{"compound": "wurtzite gallium nitride", "space_group": "P6_3mc", "system": "V_Ga-Sc_Ga, charge -2, spin 1/2, about C1 symmetry, nucleus: Ga with 4 N at 1.92 to 1.96 Å, 1.92 Å from the atom with the most spin, the higher in isotropic coupling's size of 2 such", "method": "PBEsol on HSE06 geometries", "remark": "the isotropic part lacks core polarization", "isotropic ⁶⁹Ga hyperfine coupling a [MHz]": -79.4, "axial ⁶⁹Ga hyperfine coupling b (A∥ = a + 2b) [MHz]": 1.11}